DFT results

| formula | symmetry | functional | VRH shear modulus G [GPa] | aggregate Young's modulus Y (VRH) [GPa] | C11 [GPa] | C12 [GPa] | C13 [GPa] | C33 [GPa] |
|---|---|---|---|---|---|---|---|---|
| KInF3 | R-3 | DFT (PBEsol) | 8.78 | 24.25 | 59.78 | 36.98 | 22.29 | 37.47 |
| Ta4SnC2P | P-6m2 | PET-MAD-S 1.6 (machine-learned potential) | 81.60 | 210.3 | 258.2 | 96.08 | 127.5 | 278.7 |